crystal  space group  system  method  remark  rigid ΔW_sep per Sc atom (doped minus pure crystal) [eV]  rigid-block cohesive strength estimated at the separation of maximum traction in r2SCAN [GPa]  estimated change in peak cohesive stress (σ_max − σ_max,pure)/σ_max,pure at the r2SCAN peak-traction opening [%]
GaN  P6_3mc, #186  cleavage along a (10-10) plane doped with Sc at Ga sites, hexagonal wurtzite, scandium sheet concentration 1.51 atoms per nm² or 1 for every 4 primitive 2D cells, uncharged cell, split between atomic planes spaced 1.84 Å, each surface exposing both Ga and N  PBEsol on rescaled r²SCAN geometries  not checked against measurements  -0.45  34.7  -3.9
MoSi2  I4/mmm, #139  cleavage along a (001) plane doped with Sc at Mo sites, C11b structure, Sc sheet of 2.44 nm⁻² or 1 per 4 primitive surface cells, uncharged cell, fracture plane between atomic layers spaced 1.33 Å, Si outermost on each face  PBEsol on rescaled r²SCAN geometries  not checked against measurements  -1.04  33.2  -7.5